{"formula": "gaseous InCl(NH2)⁺", "case": "singlet, cation of: amidochloroindium", "xc": "ωB97X-D3(BJ)", "zero-point energy E_ZP [eV]": 0.715, "smallest harmonic wavenumber [cm⁻¹]": 124, "harmonic wavenumber of the highest-frequency mode [cm⁻¹]": 3637}
{"formula": "gaseous AlMe2(nPr)", "case": "name: dimethyl(propyl)aluminium", "xc": "ωB97X-D3(BJ)", "zero-point energy E_ZP [eV]": 4.478}
{"formula": "gaseous SbHBr⁻", "case": "singlet, anion of: bromohydridoantimony", "xc": "ωB97X-D3(BJ)", "zero-point energy E_ZP [eV]": 0.167}
{"formula": "gaseous MoOBr4", "case": "name: tetrabromooxomolybdenum", "xc": "ωB97X-D3(BJ)", "zero-point energy E_ZP [eV]": 0.197, "smallest harmonic wavenumber [cm⁻¹]": 26, "harmonic wavenumber of the highest-frequency mode [cm⁻¹]": 1140}